First-principles data

Compound & Symmetry & System & Theory & Remark & net magnetization [μB/atom] \\
\hline
U2O2Cl5 & Cmmm & - & LDA+U & - & 0.33 \\
intermetallic HfMn₂Ni₉ & I4/mmm, tetragonal & I4/mmm ordering, 67% unlike pairs & DFT-PBEsol & - & 0.72 \\
indium zinc vanadium fluoride (InZnVF₆) & P312, trigonal & alternating spin-up and spin-down (0001) planes & DFT-PBEsol & - & 0.00 \\
magnesium cadmium copper oxide (MgCd₂Cu₂O₅) & Cm, monoclinic & - & DFT (LDA) & not the ground state & 0.11 \\
intermetallic ReAu₃Cu & C2/c, monoclinic & (100)-plane biaxial strain: -3% & DFT-HSE06 & doubtful: the cells may differ in a second way, such as a distortion that only some of them made, so their differences needn't come from the stated change & 0.52 \\
barium titanium aluminum oxide (BaTi₂AlO₆) & Cm, monoclinic & - & MS-PBEl & - & 0.10 \\
intermetallic Ti₂NiAl₃ & R-3m, rhombohedral & at the lattice parameters of Hf₂NiAl₃ & DFT-PBEsol & - & 0.08 \\
hafnium titanium chromium nitride (HfTi₂Cr₂N₅) & R-3m, rhombohedral & - & AM05+SOC & not the ground state & 0.47 \\
L12 TiCo3 & Pm-3m & +1.5% biaxial strain in the (110) plane & DFT-r2SCAN & doubtful & 0.70 \\
yttrium titanium iridium silicide (Y₂TiIrSi₂) & P-4m2, tetragonal & - & WC & - & 0.05 \\
intermetallic FeCoNi₂ & Pmmm, orthorhombic & - & DFT-PBEsol & - & 1.38 \\
Sc5CoGa4 & P4/mmm & -1% biaxial strain in the (001) plane & SCAN & - & 0.06 \\